{"compound": "2×1 reconstruction of the clean Si(001) surface", "system": "reaction Ge2H6(g) → Ge2H5* + H* (dissociative adsorption) at the two atoms of one dimer (bare Si and bare Si), 2.36 nm² surface cell", "method": "r²SCAN+rVV10", "d(Ge–Si) at the TS (bond formed) [Å]": 3.08, "d(H–Si) at the TS (bond formed) [Å]": 1.61, "d(Ge–H) at the TS (bond cleaved) [Å]": 1.80, "lower limit of the transition-state imaginary frequency [1/cm]": 167}